When the reaction cyclo[C(CH(CH)(CH2))CCHC(CH3)(O)CCH]* → CH3C(O)CCHC(CCH)CH(CH)CH2* on Ru(10-15) is calculated with rev-vdW-DF2 (remark: this method missed its lab check), the activation energy (Ea) relative to the adsorbed reactant state is 1.05 eV.